{"compound": "reaction Ru(acac)3* → Ru(acac)2* + acac* on Ru(0001) precovered with 1.3 acac per nm²", "system": "1.59 nm² cell, acac: acetylacetonate", "method": "RPBE//rev-vdW-DF2", "remark": "the barrier may be too high, as the path starts above the reactants' lowest state; DFT didn't follow the whole path; the reactant is unbound in this method, so this means little", "activation barrier from the adsorbed reactant [eV]": 0.68}
{"compound": "the reaction SiH2Br2* → SiHBr2* + H* on Mo(321)", "method": "RPBE//rev-vdW-DF2", "remark": "the path may rise further; it probably has a faster way to split; only an estimate, as no saddle converged; a reactant or product has no intact minimum", "activation barrier from the adsorbed reactant [eV]": 0.22, "energy of the transition state relative to the gas-phase reactant [eV]": 0.19}
{"compound": "dissociation of adsorbed SiH2OC(CH3)(CHC(CH3)(O)) into acac* and SiH2* on Rh(211)", "system": "acac: acetylacetonate", "method": "rev-vdW-DF2", "remark": "this method missed its lab check; the barrier may be too low, as DFT didn't follow the whole path", "activation barrier from the adsorbed reactant [eV]": 0.83}
{"compound": "the reaction Ir(acac)3* → Ir(CH3C(O)CC(CH3)O)(acac)2* + H* on Ir(111) precovered with 7.4 Si per nm²", "system": "1.61 nm² cell, acac: acetylacetonate", "method": "r²SCAN+rVV10//rev-vdW-DF2", "remark": "the same calculation in rev-vdW-DF2 missed its lab check on clean surfaces' barriers", "activation barrier from the adsorbed reactant [eV]": 0.88, "energy of the transition state relative to the gas-phase reactant [eV]": -1.87, "energy of the transition state less that on the clean surface, both relative to the gas [eV]": 0.69}